Simulation summary

Task: estimate the HSE06 on r2SCAN geometries result for an In atom (with a share of the trapped electrons; neighbours O at 2.11, 2.21, 2.21 and 2.57 Å; nearest metal Zn at 2.55 Å; 3.24 Å from the defect) at interstitial H (charge -1; as a hydroxyl; nearest metals Zn at 2.4 Å, Zn at 2.4 Å, Zn at 2.7 Å, Zn at 2.7 Å and Zn at 3.0 Å) in amorphous oxide of In and Zn in the atomic ratio 1:5 (remark: such values missed their lab check, which had only other elements; a learned potential made the glass; it may ionize in a larger cell; metals trap two of the electrons, and in HSE06 such forms are almost never as stable as charge +1; includes a lasting rearrangement of the glass).
Answer: C_Q (e²qQ/h) of ¹¹⁵In -336 MHz and ηQ 0.52

Q: What does r2SCAN+rVV10 give for TaCl5 adsorbed on bare Ta(110) (coverage 0.81 per nm², intact) (remark: at best metastable, as a reacted form is lower in r2SCAN+rVV10)?
A: The deformation energy of the surface is 0.35 eV, the deformation energy of the adsorbate is 2.86 eV, the interaction energy between the deformed adsorbate and the deformed surface is -8.93 eV, the nonlocal dispersion component of E_ads is -0.94 eV, the change in vibrational zero-point energy (ZPE) due to adsorption is 0.01 eV and the highest adsorbate harmonic frequency is 334 cm⁻¹.

Task: estimate the optB86b-vdW on r2SCAN geometries result for a Cr_Si center in Mo3Si [Pm-3n, cubic] (Δμi ≤ 0 and vacancy E_f ≥ 0 as the only bounds on the rich limits, no limits from other compounds) (remark: not checked against measurements).
Answer: solution energy of Cr under Mo-rich conditions, relative to bulk Cr 0.73 eV and solution energy of Cr under Si-rich conditions, relative to bulk Cr 1.96 eV

Task: estimate the HSE06 + one-dimensional multiphonon theory result for a Vac_O center in wurtzite BeO (M_tot = 0 μ_B at q = +2, M_tot = 1 μ_B at q = +1) (remark: other routes probably dominate; such values missed their lab check badly, and real capture can be far faster).
Answer: σn(T = 300 K) for direct multiphonon capture of an electron at a defect of charge +2 6.6e-24 cm², σn(T = 150 K) for direct multiphonon capture of an electron at a defect of charge +2 3.5e-24 cm², σn(T = 450 K) for direct multiphonon capture of an electron at a defect of charge +2 3.5e-23 cm², direct multiphonon electron capture coefficient at 300 K for the defect in charge state +2 1e-16 cm³/s and apparent activation energy for thermally activated electron capture, from σn(T) near 300 K, capture at charge +2 0.07 eV

Q: What does r2SCAN meta-GGA give for SnO2 [P42/mnm, tetragonal] (rutile structure, shear on the (010) plane in the [001] direction, remaining stresses relaxed to zero)?
A: The true shear stress at a shear strain of 21% is 17.1 GPa, the true shear stress at a shear strain of 24.5% is 18.8 GPa, the true shear stress at a shear strain of 28% is 20.1 GPa, the true shear stress at a shear strain of 31.5% is 21.2 GPa, the true shear stress at a shear strain of 35% is 22.1 GPa and the true shear stress at a shear strain of 38.5% is 22.7 GPa.

Task: estimate the r2SCAN+rVV10//rev-vdW-DF2 result for the reaction Ru(C6H6)(tmm)* → Ru(tmm)* + C6H6* on Ru(0001) precovered with 10.1 O per nm² (1.59 nm² cell, tmm: trimethylenemethane) (remark: the same calculation in rev-vdW-DF2 missed its lab check on clean surfaces' barriers; the path may rise further; only an estimate, as no saddle converged).
Answer: activation barrier relative to the adsorbed reactant 0.73 eV and Ea,app (from the gas-phase reactant) -0.65 eV

Task: estimate the r2SCAN molecular dynamics result for one impact of a neutral 25 eV Br atom on reconstructed β-Si3N4(0001) without any termination (normally incident, aimed 1.78 Å from N at depth 0.8 Å and 0.46 Å from Si at depth 1.9 Å, substrate temperature 0 K, depths relative to the highest substrate atom, negative above it) (remark: one trajectory, not a mean).
Answer: depth coordinate of the projectile at time 1.2 fs -2.31 angstrom, depth coordinate of the projectile at time 9.2 fs -1.68 angstrom, depth coordinate of the projectile at time 17.2 fs -1.05 angstrom, depth coordinate of the projectile at time 25.2 fs -0.43 angstrom, depth coordinate of the projectile at time 34.8 fs 0.25 angstrom and depth coordinate of the projectile at time 37.4 fs 0.39 angstrom

Task: estimate the ωB97M-V//ωB97X-D3(BJ) result for the gas-phase dissociative electron attachment e⁻ + WOCl4(NCMe) → WCl4(NCMe)⁻ (rearranged) + O (NCMe: acetonitrile) (remark: not checked against measurements).
Answer: reaction threshold energy from thermochemistry at 0 K 3.34 eV

Task: estimate the LAK on r2SCAN geometries result for an In atom (bonded to 6 O; 3.45 Å from the defect) at an O vacancy (charge +2; the missing O was bonded to 3 In and 1 Zn; nearest metals In at 2.2 Å, In at 2.4 Å, Zn at 2.7 Å, In at 2.7 Å and Zn at 2.9 Å) in amorphous indium gallium zinc oxide with an atomic ratio of In:Ga:Zn = 3:1:1 (remark: such values missed their lab check, which had only other elements; a learned potential made the glass).
Answer: C_Q (e²qQ/h) of ¹¹⁵In -119 MHz

Q: What does RPBE//rev-vdW-DF2 give for the bond-breaking step that turns adsorbed SiI3OCH(CH3)2 into adsorbed SiI2OCH(CH3)2 plus iodine adatom on Si/Ti-terminated Ti5Si3(0001) (remark: the program warned about an electronic state; it probably has a faster way to split)?
A: The Ea,app (from the gas-phase reactant) is -1.20 eV.

Q: What does HSE06 hybrid DFT give for the Zn_In-H_i complex in bixbyite In2O3 (minimum-energy configuration at every charge state) (remark: the supercell may bias an open shell's anisotropy; not checked against measurements)?
A: The minimum eigenvalue of the elastic dipole tensor P(q = +1), electron chemical potential at the VBM (positive for a defect that expands the host) is -1.8 eV, the intermediate principal component of the defect elastic dipole in charge state +1, Fermi energy at the valence-band maximum, positive for a defect that expands the host is 0.3 eV and the maximum eigenvalue of the elastic dipole tensor Pij for q = +1 and EF = E_VBM (positive = expansive) is 3.6 eV.

Q: What does PBEsol (partly with r2SCAN force constants) + T-matrix and Boltzmann transport give for N on O's site in wurtzite ZnO [P63mc] (charge +1, 2 unpaired electrons, no free-carrier scattering, 1e20 defects/cm³) (remark: the same calculation in r2SCAN missed its lab check on dopants that give free carriers; the defect's scattering is probably a little low; leaves out scattering by the defect's spin or reorientation; from a small supercell, whose images affect the defect strongly; the longest shear waves are probably too slow; sensitive to a small gap between the defect's levels)?
A: The average phonon-defect scattering rate at 0.5 THz is 0.11 ns⁻¹ and the average phonon-defect scattering rate at 1 THz is 1.4 ns⁻¹.

Q: What does LAK on r2SCAN geometries give for a Zn atom (bonded to 4 O; 3.68 Å from the defect) at an O vacancy holding one H (charge +1; as H on metal; the missing O was bonded to 1 Ga and 3 Zn; nearest metals Zn at 1.7 Å, Zn at 2.1 Å, Zn at 2.2 Å, Ga at 3.0 Å and Zn at 3.4 Å) in amorphous oxide of Ga and Zn in the atomic ratio 1:5 (remark: such values missed their lab check; a learned potential made the glass; the sign means little, as η is near 1)?
A: The ⁶⁷Zn NQCC (C_Q) is -17.4 MHz.

Task: estimate the r2SCAN+rVV10 result for an adsorbed Ti monomer on TiN(111) with a full NH overlayer that continues the N sublattice (remark: this method missed its lab check on metal adatoms; it has partly or wholly broken a bond of the surface; an idealized termination).
Answer: adatom binding energy relative to the free atom (negative = bound) -5.839 eV

Task: estimate the LDA on PBEsol geometries result for randomly distributed Mo_W substitutional defects in W [Im-3m, cubic] (c = 12.0/100 per lattice site).
Answer: N(EF) 0.48 states/(eV atom)

Q: What does r2SCAN meta-GGA give for Zn dissolved in MoP [P-6m2, hexagonal] (Δμi ≤ 0 and vacancy E_f ≥ 0 as the only bounds on the rich limits, no limits from other compounds) (remark: not checked against measurements)?
A: The Q_int (equilibrium, Mo-rich, from the most stable site) is 5.34 eV and the Q_int (equilibrium, P-rich, from the most stable site) is 4.74 eV.